DFT results

* RuPdSi₂ (#4), (001) surface, thickness t = 14.2 Å: PBE (remark: doubtful: it includes the strain energy of another functional's geometry) surface energy per unit area 1.70 J/m²
* PdNiGeSi (#26), (010) surface, thickness t = 6.1 Å: PET-OMat-S (machine-learned potential) surface energy per unit area 1.30 J/m²
* SnPb₃Te₂Se₂, two-dimensional crystal: SCAN (remark: doubtful) E_vac − E_CBM 3.29 eV
* PtNiGeSi (P21/m), (010) surface, 3.6 Å film: PBE E_vac − EF 4.51 eV
* NaLiAu₂Ge₂ (#44), neutral point defect Li_Na, 24-atom host supercell: PBE average DOS within approximately ±0.4 eV of the Fermi level 0.264 states/eV per atom
* NiPt, (100)-oriented slab, slab thickness ca. 9 Å, Miller indices {111} in the underlying cubic lattice, Pd substitution at the outermost Pt positions: PBE magnetization M 0.55 μ_B/atom
* InGaAlN₃ (#156): PET-OMat-S (machine-learned potential) single-crystal elastic constant C44 72.19 GPa
* GeHf4SnN8 (Pm): r2SCAN hole effective mass (harmonic mean over directions) 1.367 m_e
* Pt₂SSe₃ (#156), point defect Cl_Se (site 1 of 6), 1 out of 18: PBE+D3(BJ) lattice constant a 3.720 Å, cell length c 19.25 Å, average nearest-neighbor distance at the 3-coordinate dopant site 2.577 Å, ΔV_atom/V_atom 0.691 %
* alpha-cristobalite SiO2 (P41212): HSE06@PBE calculated widest band gap in the vicinity of the Fermi level 7.403 eV, calculated HOMO-LUMO energy gap ΔEHL 7.403 eV [expt.: SiO2 (phase not stated): band gap 8.8 eV]
* Mg₅ZnO₆ (#10), point defect Al_Zn, 1 out of 4: PBE calculated widest band gap in the vicinity of the Fermi level 3.372 eV, calculated HOMO-LUMO energy gap ΔEHL 0.000 eV
* InGaAlAs₃ (#44), (010) surface, thickness t = 6.2 Å: HSE06@PBE calculated lowest direct bandgap 1.450 eV
* aluminum monoxycarbide (#187), (112̄0) surface, thickness t = 6.9 Å: r2SCAN E_vac − E_CBM 2.74 eV
* WMo₃Te₈ (#187), neutral point defect V_Te (site 2 of 4), 36-atom host supercell: rev-vdW-DF2 total spin magnetic moment of the cell 1.997 μ_B, maximum local spin moment 0.579 μ_B
* α-tantalum hemicarbide, (101̄0) surface, thickness t = 5.4 Å: PBEsol average DOS within approximately ±0.2 eV of the Fermi level 0.928 states/eV per atom
* α-tin, (111) surface, film thickness: 7.6 Å, termination: H: r2SCAN+rVV10 (remark: doubtful: it includes the strain energy of another functional's geometry) E_surf with the bulk solid and H₂ molecules as reference states 0.486 J/m²
* NbWMo2 (Cmm2), neutral W vacancy, 36-atom cell: PBE average DOS within approximately ±0.4 eV of the Fermi level 0.655 states/eV per atom
* Hf₃Sb₂S₃ (#189), (101̄0) surface, thickness t = 6.3 Å: PBEsol surface energy per unit area 1.45 J/m²
* HfZrSi₂O₈ (#82): MACE-MPA-0 (machine-learned potential) atomic volume 10.1 Å³ per atom
* InGaBAs₃ (#156), point defect Sn_As (next to 3 B and 1 Ga), 1 out of 12: PBE lattice constant a 3.942 Å, cell length c 10.01 Å, average nearest-neighbor distance at the 4-coordinate dopant site 2.491 Å, ΔV_atom/V_atom 1.005 %
* CrSi2-type tantalum digermanide, (0001) surface, thickness t = 9.1 Å: rSCAN E_vac − EF 4.50 eV
* lanthanum oxide (#191), neutral point defect V_O, in-plane strain: +2% biaxial, plane: (0001), cell size: 30 atoms, μ_La at the La-rich limit: PET-OMat-S (machine-learned potential) E_f 0.52 eV
* MgZnO₂ (#156), point defect Ga_Zn (site 1 of 2), 1 out of 8: PET-OMat-S (machine-learned potential) substitution energy E_sub 0.17 eV
* CuAgGa₂Se₄ (#82), point defect Pd_Cu, 1 out of 4: PBEsol substitution energy E_sub 0.82 eV